1. AgBHg2S2Se2 (space group Pmn21): B3PW91 (remark: doubtful: it includes the strain energy of another functional's geometry) ΔH_mix relative to AgHg2BS4 (Pmn21) and AgHg2BSe4 (Pmn21) -7.587 meV per atom